## rhombohedral Ca3Sc4O9 in R3, No. 146
GGA-PBEsol results
effective mass of electrons: 2.11 mₑ